Simulation summary

Calculations on a neutral missing Al atom (site 1 of 3) in LaY2Al9 (No. 12) (36-site supercell, all Δμ = 0 relative to the elemental phases) with r²SCAN yield an E_f of 1.63 eV.
Calculations on the (11-20) facet of Mg2CdZnSe4 (No. 156) (t_film = 10.4 Å) with mBEEF yield a conduction band minimum below the vacuum level of 3.65 eV.
Calculations on La3LuW6O24 (No. 1) with HSE (remark: doubtful: it includes the strain energy of another functional's geometry) yield a ΔH_mix relative to La2W3O12 (C2/c) and Lu2W3O12 (C2/c) of 6.912 meV/atom.
With r²SCAN+D3(BJ), we obtain for the (11-20) facet of ZrTa2NbN4 (No. 187) (t_film = 6.0 Å) a calculated bandgap of 0.00 eV.
With HSE, we obtain for S substituting for O in a sheet of Sr2ZnO2I2 (1 in 8) a calculated largest energy gap near the Fermi level of 2.849 eV and a calculated energy gap between occupied and unoccupied states of 2.849 eV.
Calculations on a neutral missing U atom in UAuSb2 (No. 129) (32 atoms per supercell) with PBEsol+SOC yield a density of states within about 0.4 eV of the Fermi energy of 1.354 states/eV per atom, a total spin magnetic moment of the cell of 2.676 μ_B, a largest single-site spin moment (m_max) of 1.649 μ_B and a maximum on-site orbital magnetic moment (absolute value) of 2.332 μ_B.
Calculations on the neutral Ba self-interstitial in BaScP2O8 (No. 164) (36 atoms per supercell) with r²SCAN yield a maximum change in position of a host atom of 0.188 Å.
With TM, we obtain for InGa4As2Sb3 (No. 119) (remark: doubtful: it includes the strain energy of another functional's geometry) an E_form of -0.11 eV atom⁻¹.
With PET-OMAD-S (machine-learned potential), we obtain for TiRhP (No. 216) an isotropic aggregate VP of 6.500 km/s, a transverse acoustic velocity vT in polycrystalline form of 3.153 km/s and a θD from elastic constants of 424.1 K.
With GGA-PBEsol, we obtain for the (100) facet of MgSe2 (No. 12) (t_film = 9.2 Å) an average nearest-neighbour interatomic distance of 2.519 Å, a film thickness measured between the outermost atomic centers of 7.071 Å and a shortest interatomic distance of 2.418 Å.
With BEEF-vdW, we obtain for Fe2Ni7 (No. 162) a density of states within about 0.4 eV of the Fermi energy of 1.087 states/eV per atom, a spin polarisation in the vicinity of the Fermi level of -64.01 % and a largest single-site spin moment (m_max) of 2.676 μ_B.
With GGA-PBEsol, we obtain for the (100) facet of MgNiIn (No. 62) (t_film = 8.5 Å) an electron work function of 4.21 eV.
Calculations on the (010) facet of MgZn3SeTe3 (No. 8) (t_film = 8.5 Å) with PET-OMAD-S (machine-learned potential) yield an E_surf of 0.26 J m⁻².
With r²SCAN, we obtain for Ba2In5Al3 (P-4m2) a cell volume per atom of 27.5 Å³/atom.
Calculations on a neutral K vacancy in KVCl6 (F-43m) (32-atom cell, from the pure elements) with GGA-PBEsol yield an E_f of 4.84 eV.
With HISS+SOC, we obtain for a (311) film of AuAl2 (about 13 Å thick, with In for the outermost Al) an electron work function of 4.65 eV.
Calculations on Pd substituting for In in YInO3 (P63cm) (1 in 6) with GGA-PBEsol yield a substitutional energy of 4.06 eV.
Calculations on the (110) facet of Nb2Ti3C5 (No. 12) (t_film = 8.7 Å) with GGA-PBEsol yield a density of states within about 0.2 eV of the Fermi energy of 0.329 states/eV per atom.
With HSE, we obtain for the (11-20) facet of VW3CN3 (No. 156) (t_film = 4.3 Å) (remark: doubtful: it includes the strain energy of another functional's geometry) an E_surf of 3.02 J m⁻².
With r²SCAN+rVV10, we obtain for Sb4S2SeTe3 (No. 8) (remark: doubtful: it includes the strain energy of another functional's geometry) an E_form of -0.19 eV atom⁻¹.
Calculations on TaSe2H (R3m) with mBEEF yield a calculated minimum direct band gap of 2.398 eV.
With HSE, we obtain for BaPdAg2Ga4 (No. 166) a calculated bandgap of 0.00 eV.
With HSE, we obtain for ordered Mg0.25Cd0.75Te (No. 8) an E_form of -0.71 eV atom⁻¹.
With GGA-PBEsol, we obtain for Al substituting for Ni in spinel Ni2GeO4 (1-in-8 replacement) a substitutional energy of -4.67 eV.
Calculations on P substituting for Se (site 3 of 3) in Li2Ta2Se3S (P3m1) (1 in 12) with r²SCAN yield a substitutional energy of 0.73 eV.
Calculations on the (11-20) facet of Pd3Ni4 (No. 160) (t_film = 3.9 Å) with r²SCAN yield an E_surf of 1.94 J m⁻².
With HISS+SOC, we obtain for the (001) facet of CdHfF6 (No. 225) (t_film = 8.4 Å) a conduction band minimum below the vacuum level of 3.70 eV.
Calculations on a neutral Sn vacancy in BeCdSn2As4 (I-42m) (32-atom cell, from the pure elements) with SCAN (remark: doubtful: it includes the strain energy of another functional's geometry) yield an E_f of 3.82 eV.
Calculations on N substituting for O (next to 2 Zr) in Ba3Zr2TaO9 (No. 164) (1-in-18 replacement) with GGA-PBEsol yield a substitutional energy of 2.94 eV.
With PBEsol+D3, we obtain for N substituting for S in LiLuS2 (No. 166) (1-in-14 replacement) (remark: doubtful: it includes the strain energy of another functional's geometry) a substitutional energy of 2.90 eV.
With r²SCAN, we obtain for Hf3TiIr2Al16 (No. 107) a ρ_calc of 6.361 g/cm3, an average nearest-neighbour interatomic distance of 2.679 Å, a lattice parameter a of 5.842 Å, a c lattice constant of 21.41 Å, a mean bond length at the Hf site for 12-fold coordination of 2.891 Å and a mean bond length at the Ti site for 12-fold coordination of 2.862 Å.
With HSE, we obtain for Y6Mg3ZnGa2 (Cm) an E_form of -0.38 eV atom⁻¹.